Simulation summary

germanium diselenide (#43), (110) surface
functional: r2SCAN
surface energy per unit area: 0.26 J/m²